AlNbO4 (P2/c) by DFT (r2SCAN) → ⟨d⟩ from the Al site to its 8 NNs 2.180 angstrom